r2SCAN run on rhombohedral cadmium chromium iridium sulfide (Cd2Cr3IrS8) (R-3m) finished: total magnetic moment per atom = 0.0 μ_B/atom
r2SCAN run on Pb7Hf3O20 (P2/c), (510) surface finished: ionization potential = 7.3 eV
the study of adsorption in HSE06 (starting from r²SCAN's structures) run on tetragonal nickel copper germanide (Ni5CuGe2) (I4/mmm), (101) facet (remark: on one of two sides that nearly tie) finished: hybrid-DFT (HSE06) adsorption energy for *H = -0.95 eV, energy of adsorption of CH3 from the Heyd–Scuseria–Ernzerhof (HSE06) functional = 0.34 eV, atomic hydrogen adsorption energy minus CH3 adsorption energy with the HSE06 hybrid functional = -1.29 eV
a learned potential (on structures that it relaxed and DFT didn't) run on LaNb3O9 (C2/m), ion: O, by: vacancy, directions: 1 finished: diffusion barrier of oxygen vacancies along the easiest route, computed with a machine-learning force field (MLFF) = 0.97 eV
DD-r²SCANH with spin-orbit coupling run on monoclinic barium scandium zirconium sulfide (BaSc2ZrS6) (C2/m) finished: energy by which the lowest direct gap exceeds the band gap with the DD-r2SCANH functional = 0.66 eV
r²SCAN+rVV10 run on triclinic Ag3SF (P-1) finished: mean atomic volume = 16 Å^3/atom
r²SCAN+U run on tetragonal LaVO4 (I41/amd) finished: formation energy per atom = -3.2 eV per atom
r2SCAN run on orthorhombic La2Co intermetallic (Pnma) finished: mean atomic volume = 26 Å^3/atom